Simulation summary

formula, symmetry, case, functional, remark, result
SnPtO4, Cmmm, "(100) surface, 13.1 Å film", rSCAN, doubtful: the gap is so narrow that the bands may be crossed or inverted, theoretical lowest direct band-gap energy E_dir 0.142 eV
rhombohedral TaVMo2O11, R3m, -, rev-vdW-DF2, -, theoretical lowest direct band-gap energy E_dir 1.303 eV
CsRbAuCl, R3m, -, HSE06, -, theoretical lowest direct band-gap energy E_dir 3.635 eV; hole conductivity effective mass (directional harmonic mean) 2.726 m₀
orthorhombic AgHgSI(010), P2_12_12_1, d_slab = 7.6 Å, HSE06, -, theoretical lowest direct band-gap energy E_dir 2.859 eV
monoclinic KSnFBr2, P2_1/m, "sheet, 1 ML", LDA, -, theoretical lowest direct band-gap energy E_dir 3.057 eV
Ge3N4 (trigermanium tetranitride), -, "(0001) film, ≈8 Å thick, N → P substitution at the outermost N sites", HSEsol, -, theoretical lowest direct band-gap energy E_dir 2.132 eV
orthorhombic Sr2CeO4 (distrontium cerium oxide), Pbam, "(010) surface, d_slab = 10.3 Å", HSE06, -, theoretical lowest direct band-gap energy E_dir 4.185 eV
monoclinic ScTl5S4, C2/m, "sheet, 1 ML", HSE06, -, theoretical lowest direct band-gap energy E_dir 2.033 eV; hole conductivity effective mass (directional harmonic mean) 0.282 m₀